First-principles data

With ωB97M-V without VV10//ωB97X-D3(BJ), we obtain for gaseous Zn(allyl)Me (name: (allyl)(methyl)zinc) (remark: not checked against measurements) a static isotropic electronic polarizability α<sub>iso</sub> of 11.8 Å^3.
With ωB97M-V without VV10//ωB97X-D3(BJ), we obtain for gaseous RhF2(NH2) (name: amidodifluororhodium) (remark: not checked against measurements; a ground state's spin is unsure) a static isotropic electronic polarizability α<sub>iso</sub> of 7.00 Å^3.
Calculations on gaseous Hf(CH2SiMe3)Cl3 (name: trichloro(trimethylsilylmethyl)hafnium) with ωB97M-V without VV10//ωB97X-D3(BJ) (remark: not checked against measurements) yield a static isotropic electronic polarizability α<sub>iso</sub> of 23.0 Å^3.
Calculations on gaseous FeCl2(CO)2 (name: dicarbonyldichloroiron) with ωB97M-V without VV10//ωB97X-D3(BJ) (remark: not checked against measurements) yield a static isotropic electronic polarizability α<sub>iso</sub> of 12.6 Å^3.
Calculations on gaseous P(OMe)3 (name: trimethoxyphosphine) with ωB97M-V without VV10//ωB97X-D3(BJ) (remark: not checked against measurements) yield a static isotropic electronic polarizability α<sub>iso</sub> of 11.4 Å^3.
Calculations on gaseous HfCl(OMe)3 (name: chlorotrimethoxohafnium) with ωB97M-V without VV10//ωB97X-D3(BJ) (remark: not checked against measurements) yield a static isotropic electronic polarizability α<sub>iso</sub> of 16.0 Å^3.
Calculations on gaseous Ti(OiPr)3 (name: triisopropoxotitanium) with ωB97M-V without VV10//ωB97X-D3(BJ) (remark: not checked against measurements) yield a static isotropic electronic polarizability α<sub>iso</sub> of 24.8 Å^3.
Calculations on gaseous CoH(CO)3 (name: tricarbonylhydridocobalt) with ωB97M-V without VV10//ωB97X-D3(BJ) (remark: not checked against measurements) yield a static isotropic electronic polarizability α<sub>iso</sub> of 11.4 Å^3.
Calculations on gaseous MoCl(CO)4 (name: tetracarbonylchloromolybdenum) with ωB97M-V without VV10//ωB97X-D3(BJ) (remark: not checked against measurements) yield a static isotropic electronic polarizability α<sub>iso</sub> of 18.5 Å^3.
Calculations on gaseous Fe(allyl)2 (name: bis(allyl)iron) with ωB97M-V without VV10//ωB97X-D3(BJ) (remark: not checked against measurements) yield a static isotropic electronic polarizability α<sub>iso</sub> of 15.2 Å^3.
Calculations on gaseous Hf(NMe2)(OMe) (name: (dimethylamido)(methoxo)hafnium) with ωB97M-V without VV10//ωB97X-D3(BJ) (remark: not checked against measurements) yield a static isotropic electronic polarizability α<sub>iso</sub> of 19.4 Å^3.
Calculations on gaseous HfCl4(PMe3) (name: tetrachloro(trimethylphosphine)hafnium) with ωB97M-V without VV10//ωB97X-D3(BJ) (remark: not checked against measurements) yield a static isotropic electronic polarizability α<sub>iso</sub> of 23.7 Å^3.
With ωB97M-V without VV10//ωB97X-D3(BJ), we obtain for gaseous YBr (name: yttrium monobromide) (remark: not checked against measurements) a static isotropic electronic polarizability α<sub>iso</sub> of 20.4 Å^3.
Calculations on gaseous NCO (name: the neutral radical of the isocyanato ligand) with ωB97M-V without VV10//ωB97X-D3(BJ) (remark: not checked against measurements) yield a static isotropic electronic polarizability α<sub>iso</sub> of 3.15 Å^3.
With ωB97M-V without VV10//ωB97X-D3(BJ), we obtain for gaseous SbOCl (name: chlorooxoantimony) (remark: not checked against measurements) a static isotropic electronic polarizability α<sub>iso</sub> of 8.25 Å^3.
Calculations on gaseous Sc(OH)2 (name: dihydroxoscandium) with ωB97M-V without VV10//ωB97X-D3(BJ) (remark: not checked against measurements) yield a static isotropic electronic polarizability α<sub>iso</sub> of 14.0 Å^3.
With ωB97M-V without VV10//ωB97X-D3(BJ), we obtain for gaseous SiMe3(NCO) (name: (isocyanato)trimethylsilane) (remark: not checked against measurements) a static isotropic electronic polarizability α<sub>iso</sub> of 12.6 Å^3.
With ωB97M-V without VV10//ωB97X-D3(BJ), we obtain for gaseous HfCl2(NH3) (name: amminedichlorohafnium) (remark: not checked against measurements; spin-contaminated) a static isotropic electronic polarizability α<sub>iso</sub> of 16.1 Å^3.
With ωB97M-V without VV10//ωB97X-D3(BJ), we obtain for gaseous AlMe2(CF3) (name: dimethyl(trifluoromethyl)aluminium) (remark: not checked against measurements) a static isotropic electronic polarizability α<sub>iso</sub> of 9.92 Å^3.
With ωB97M-V without VV10//ωB97X-D3(BJ), we obtain for gaseous Pd(PF3)3 (name: tris(trifluorophosphine)palladium) (remark: not checked against measurements) a static isotropic electronic polarizability α<sub>iso</sub> of 15.7 Å^3.
Calculations on gaseous SeEt2 (name: diethylselenium) with ωB97M-V without VV10//ωB97X-D3(BJ) (remark: not checked against measurements) yield a static isotropic electronic polarizability α<sub>iso</sub> of 12.1 Å^3.
Calculations on gaseous IrCl2Br2 (name: dibromodichloroiridium) with ωB97M-V without VV10//ωB97X-D3(BJ) (remark: not checked against measurements; a ground state's spin is unsure) yield a static isotropic electronic polarizability α<sub>iso</sub> of 18.1 Å^3.
Calculations on gaseous NiI(NH2) (name: amidoiodonickel) with ωB97M-V without VV10//ωB97X-D3(BJ) (remark: not checked against measurements) yield a static isotropic electronic polarizability α<sub>iso</sub> of 12.0 Å^3.
With ωB97M-V without VV10//ωB97X-D3(BJ), we obtain for gaseous SiMe3(dmp) (name: (3-dimethylaminopropyl)trimethylsilane) (remark: not checked against measurements) a static isotropic electronic polarizability α<sub>iso</sub> of 20.5 Å^3.